r²SCAN run on (11-20) RbFeO₆I surface in #149, 10.1 Å film finished: ionisation energy = 6.55 eV
GGA-PBEsol run on IrAg2CuAl4 in P3m1, Au substituting for Ir, 1 in 4 finished: ΔE_sub = 0.73 eV